Calculated properties

Task: estimate the PBEsol result for Si: the Si(001) surface with 1 F, 1 Ge and 1 H added, and 1 Si removed, structure 5c8536.
Answer: energy relative to the initial configuration -0.36 eV